Simulation summary

- MoOBr2 on the Si-terminated (110) surface of Mo3Si: detailed balance with unit sticking on optB88-vdW//rev-vdW-DF2 (remark: the same calculation in rev-vdW-DF2 missed its lab check on binding energies) log10 of the desorption rate constant in s⁻¹ (200 °C) -23.8, log10 of the desorption rate constant in s⁻¹ (300 °C) -16.4, log10 of the desorption rate constant in s⁻¹ (400 °C) -11.2
- amorphous Ga-Zn oxide (Ga:Zn = 1:2), Ga atom (bonded to 5 O; 2.43 Å from the defect) at interstitial H (charge -1; as a hydroxyl; nearest metals Ga at 2.4 Å, Zn at 2.5 Å, Zn at 2.5 Å, Zn at 2.6 Å and Zn at 3.0 Å): r2SCAN meta-GGA (remark: not checked against measurements; a learned potential made the glass; it may ionize in a larger cell; metals trap two of the electrons, and in HSE06 such forms are almost never as stable as charge +1; without the cell's charged background, about 0.2 eV higher per unit of positive charge; with the core hole its sign may differ) initial-state Ga 1s binding-energy shift (relative to its element's mean in the defect-free film) 0.20 eV, initial-state Ga 1s binding-energy shift (relative to the same atom without the defect) -0.25 eV
- wurtzite zinc(II) oxide, V_O–V_O complex, charge +1, spin 1/2, about C1 symmetry, nucleus: Zn with 3 O at 1.95 to 1.97 Å, 5.58 Å from the atom with the most spin: DD-PBE0 on HSE06 geometries (remark: this charge is never the stable one) quadrupole coupling eQVzz/h of ⁶⁷Zn 23.0 MHz, net spin on the atom (in its Voronoi cell) 0.035 electrons
- amorphous In-Ga-Zn oxide (In:Ga:Zn = 4:1:1), Zn atom (neighbours O at 1.93, 1.98, 2.01 and 2.08 Å; H at 1.70 Å; nearest metal In at 2.92 Å; 1.7 Å from the defect) at interstitial H (charge 0; as H on metal; nearest metals Zn at 1.7 Å, In at 2.5 Å, In at 2.7 Å, Zn at 2.9 Å and In at 3.1 Å): r2SCAN meta-GGA (remark: a learned potential made the glass; the structure isn't a minimum in HSE06; this form is never the stable one in HSE06) net s spin on the atom (in its PAW sphere) -0.012 electrons, net p spin on the atom (in its PAW sphere) -0.001 electrons, net d spin on the atom (in its PAW sphere) 0.073 electrons
- α-aluminium oxide, Hf_Al, in the q = +1 charge state: PBEsol (partly with r²SCAN force constants) + T-matrix (remark: not checked against measurements; the defect's scattering is probably a little low; a weak resonance can come from the cell's size) resonant phonon-scattering frequency 3.3 THz
- 2H-aluminium nitride, Ni_i: r2SCAN meta-GGA distance from the Ni atom to its nearest neighbour, N (charge -2) 2.01 Å
- the gas-phase dissociative ionization e⁻ + MoCl2Br → MoClBr + Cl⁺ + 2 e⁻: B2GP-PLYP-D3(BJ)//ωB97X-D3(BJ) (remark: not checked against measurements) thermochemical threshold energy at 0 K 16.87 eV
- an isolated pair of neutral He and Os atoms, lowest electronic state found, relative to the separate atoms: scalar-relativistic CCSD(T) (remark: not checked against measurements) interaction energy (0.35 Å apart) 686.6 eV, interaction energy (0.4 Å apart) 484.5 eV, interaction energy (0.45 Å apart) 348.1 eV, interaction energy (0.5 Å apart) 253.9 eV
- reaction SnH3Br(g) + e⁻ → SnH3⁺(g) + Br(g) + 2e⁻: r²SCAN-D4//ωB97X-D3(BJ) (remark: not checked against measurements) thermochemical threshold energy at 0 K 11.13 eV
- cleavage of the Si–Ge bond by aqueous HF2⁻ in the SiH2F-GeH3 cluster model of SiGe, 3 additional explicit H₂O, etchant at 1 mol L⁻¹, associative reaction path: PBE0-D3(BJ)/SMD//B3LYP-D4 (remark: this method missed its lab check) Gibbs energy of the product complex relative to the separated reactants (25 °C) -83.3 kJ/mol
- Ta_Mo-V_Se defect pair in a free-standing 2H-MoSe2 monolayer: r²SCAN+rVV10 (remark: not checked against measurements) binding energy (positive if they attract) (between neutral defects) 0.08 eV
- Rh(211) with adsorbed CF3C(O)CO: r²SCAN+rVV10//rev-vdW-DF2 (remark: the same calculation in rev-vdW-DF2 missed its lab check; the slab's lower magnetic state isn't used) formation energy (against H2O(g), CH4(g), HF(g) and H2(g)) 5.31 eV
- adsorbed aluminum cluster of 4 atoms on clean InP(110), lowest total energy among the structures sampled, no cluster-surface reaction: rev-vdW-DF2 (remark: the same calculation in r2SCAN+rVV10 missed its lab check; may include a change of the surface itself; rests on an intact structure that is metastable against reacting with the surface; the flat form isn't level) binding energy per atom against isolated adatoms (positive if bound) 0.39 eV, energy to detach one atom as an isolated adatom 0.62 eV, energy per atom relative to the bulk metal 0.51 eV, binding energy per atom against free atoms (positive if bound) 2.83 eV, energy to split into adsorbed clusters of 2 and 2 atoms 1.15 eV
- 4H-SiC (P63mc), As on Si's site next to interstitial H, 4H polytype, charge 0, on the Si site with 4 C at 1.88 to 1.89 Å: r2SCAN meta-GGA Bader charge of C (mean over 3 atoms 1.9 Å from the defect's centre) -2.24 e, Bader charge of Si (mean over 3 atoms 2.3 Å from the defect's centre) 2.74 e, Bader charge of C (mean over 3 atoms 2.9 Å from the defect's centre, the lower in value of 2 sorts there) -2.72 e, Bader charge of C (one atom 2.9 Å from the defect's centre, the higher in value of 2 sorts there) -2.31 e, Bader charge of Si (mean over 4 atoms 3.3 Å from the defect's centre) 2.75 e, Bader charge of C (one atom 4.1 Å from the defect's centre) -2.72 e
- the reaction Ir(EtCp)(cod)* → Ir(cyclo[CCH2CH2CHCHCH2CH2CH])(EtCp)* + H* on Ir(111) precovered with 5.6 NH per nm², 1.61 nm² cell, cod: 1,5-cyclooctadiene: optB88-vdW//rev-vdW-DF2 (remark: the same calculation in rev-vdW-DF2 missed its lab check on clean surfaces' barriers; the layer has a lower arrangement that the search missed; the layer rearranges into a higher form than its reference, and a lower one may exist; the search may have missed a lower arrangement of the layer; any barrier to entering the layer is left out) energy of the transition state relative to the gas-phase reactant 0.04 eV
- the reaction CH3CHCH2* → CH2CHCH2* + H* on Co/Si-terminated CoSi(100) precovered with 15.4 Si per nm², 1.17 nm² cell: harmonic transition-state theory on RPBE//rev-vdW-DF2 (remark: the surface itself rearranges; the barrier may be too high, as the path starts above the reactants' lowest state; the layer rearranges into a higher form than its reference, and a lower one may exist) log10 of the forward rate constant in s⁻¹ (200 °C) -1.4, log10 of the forward rate constant in s⁻¹ (300 °C) 1.2, log10 of the forward rate constant in s⁻¹ (400 °C) 3.1
- H2O/2OH defect from one additional water molecule in amorphous In-Ga-Zn-O (cation composition 5:1:6), at a site beside a void where it rests at charge 0 as a whole molecule, with O bonded to Zn at 2.05 Å, Zn at 2.29 Å: HISS (remark: a learned potential made the glass; not checked against measurements, and a related check on crystals missed; one site in one model) energy as two hydroxyls less that as the whole molecule 0.03 eV
- otherwise H-covered AlN(0001)-2×2 with N adatoms, reaction Cl* → Cl(g) (desorption of a radical) at a surface Al atom, 1.00 nm² cell: r²SCAN+rVV10 length of the Al-Cl bond before it breaks 2.20 Å
- gaseous AsH(iPr), name: hydrido(isopropyl)arsenic: ωB97X-D3(BJ) Hirshfeld charge on the As atom 0.09 e, Hirshfeld charge on the lone H on the central As -0.03 e, Hirshfeld charge on the isopropyl ligand -0.06 e, Hirshfeld spin population on the As atom 0.88, Hirshfeld spin population on the lone H on the central As 0.02, Hirshfeld spin population on the isopropyl ligand 0.10
- 2H-WSe2 (P63/mmc) with Nb on 2% of the W sites (3.2×10²⁰ cm⁻³), bulk layered crystal, periodic array of neutral dopants, at the undoped r2SCAN+rVV10 lattice, no spin-orbit coupling: TASK on r²SCAN+rVV10 geometries (remark: not checked against measurements; the sampled k-points may miss some valleys) Fermi level below the valence band edge 0.186 eV, Fermi level below the conduction band edge 1.551 eV
- orthorhombic TaRuSi (tantalum ruthenium silicide) (No. 46), DFT-r2SCAN optimised structure, c0 < a0 < b0: DFT (PBEsol) ballistic conductance per area (across the (001) plane) 0.170 ×10¹⁵ S/m², ballistic conductance per area (across the (100) plane) 0.460 ×10¹⁵ S/m², ballistic conductance per area (across the (010) plane) 0.197 ×10¹⁵ S/m², ballistic conductance per area (across the (110) plane) 0.406 ×10¹⁵ S/m², ballistic conductance per area (across the (101) plane) 0.334 ×10¹⁵ S/m², ballistic conductance per area (across the (011) plane) 0.185 ×10¹⁵ S/m²
- tetragonal (P42/nmc) ZrO2 with Y on 6.25% of the cation sites and Nb on 6.25% of the cation sites, stress-free, one quasi-random Zr28Y2Nb2O64 cell: DFT (PBEsol) (remark: not checked against measurements) shortest edge of the pseudocubic cell 5.075 Å, middle edge of the pseudocubic cell 5.093 Å, longest edge of the pseudocubic cell 5.177 Å
- Mo(110), with half a layer of O in threefold hollows (2×1), N atom (in C6H18N3Ti; bonded to 2 C and Ti; one of 2 alike) of the adsorbed product of the step Ti(NMe2)4 → Ti(NMe2)3* + NMe2*, coverage 0.89 per nm²: r²SCAN ΔSCF on r²SCAN+rVV10 geometries (remark: not checked against measurements; the product may have lower forms) core-level N 1s binding-energy shift (relative to N bonded to 2 C and Ti in gaseous Ti(NMe2)4, after adding the adsorbate-free surface's work function) 0.08 eV, initial-state part of the N 1s shift (relative to N bonded to 2 C and Ti in gaseous Ti(NMe2)4, after adding the adsorbate-free surface's work function) 1.82 eV, final-state (screening) part of the N 1s shift (relative to N bonded to 2 C and Ti in gaseous Ti(NMe2)4, after adding the adsorbate-free surface's work function) -1.74 eV
- monoclinic Rh-Al compound Rh2Al9 (No. 14), r2SCAN-relaxed structure, a < b < c: PBEsol + Boltzmann transport with a constant mean free path (remark: not checked against measurements) transverse orbital magnetoresistance Δρ/ρ (averaged over three axes, with field times mean free path at 100 T nm) 3.9 %, transverse orbital magnetoresistance Δρ/ρ (averaged over three axes, with field times mean free path at 1000 T nm) 73 %, longitudinal orbital magnetoresistance Δρ/ρ (averaged over three axes, with field times mean free path at 100 T nm) 2.3 %, longitudinal orbital magnetoresistance Δρ/ρ (averaged over three axes, with field times mean free path at 1000 T nm) 37 %